First-principles data

AM05 predicts that the point defect Pb_Li in Ca2 Li1 N1 Te1 (#123) (1 in 6) (remark: doubtful: it includes the strain energy of another functional's geometry) has a substitution energy of 2.63 eV.
r2SCAN+rVV10 gives the point defect Sc_V in body-centered cubic vanadium metal (1 in 32) a substitution energy of 1.49 eV.
N12 predicts that the point defect W_Nb (site 1 of 5) in Nb14 Sn1 Zn1 (#123) (1 in 28) (remark: doubtful: it includes the strain energy of another functional's geometry) has a substitution energy of -0.21 eV.
DFT-PBEsol predicts that the point defect Pd_Ti in anatase (titanium(IV) oxide) (1 in 10) has a substitution energy of 9.07 eV.
rVV10 gives the point defect P_Se in Ag2 Bi2 O2 S1 Se1 (#99) (1 in 4) (remark: doubtful) a substitution energy of 1.58 eV.
DFT-PBEsol gives the point defect Br_Se (next to 2 Cu and 2 Ge) in orthorhombic copper germanium selenide (1 in 15) (remark: doubtful: it relaxed to a cell whose proportions differ from the given one's by over 8%) a substitution energy of 0.50 eV.
DFT (r2SCAN) predicts that Gd substituting for Mo in scheelite-type SrMoO4 (I41/a) (1 in 4) (remark: doubtful: it includes the strain energy of another functional's geometry) has a substitution energy of 5.01 eV.
DFT (r2SCAN) gives the point defect Pb_Sn (8-fold site) in Ga2 In5 Sn4 (#12) (1 in 12) a substitution energy of -0.10 eV.
hybrid DFT (HSE06) predicts that the point defect I_S (site 4 of 6) in a sheet of As1 S6 Sb3 (1 in 18) (remark: doubtful: it relaxed to a cell whose proportions differ from the given one's by over 8%) has a substitution energy of 0.65 eV.
r2SCAN+SOC gives the point defect Hf_Ca in Ca3 In1 O1 (#221) (1 in 21) (remark: doubtful: it includes the strain energy of another functional's geometry) a substitution energy of 0.73 eV.
DFT (r2SCAN) predicts that the point defect Ge_As (site 1 of 4) in Al1 As8 Ga7 (#35) (1 in 16) (remark: doubtful) has a substitution energy of 1.37 eV.
hybrid DFT (HSE06) gives the point defect K_Ba in Ba1 Bi3 Pt1 (#1) (1 in 6) a substitution energy of 1.49 eV.